DFT results

compound & symmetry & functional & result \\
\hline
ZrAu4 & I4/m & PBEsol & volume 17.5 Å³ per atom \\
trigonal Hf$_{2}$CN$_{4}$ & P$\bar{3}$m1, #164 & PBEsol & bulk modulus 181 GPa \\
trigonal Ni$_{2}$Li$_{7}$ & P$\bar{3}$1m, #162 & HSE06 & lowest optical phonon at the zone centre (negative if imaginary) -28.56 cm⁻¹ \\
La2TiZnSb2O2 & P-4m2 & PBEsol & elastic constant C33 86.52 GPa; elastic constant C44 35.39 GPa; Poisson's ratio (Hill average) 0.285; longitudinal speed of sound in a polycrystal 4.325 km/s; transverse speed of sound in a polycrystal 2.373 km/s; elastic Debye temperature 286.6 K \\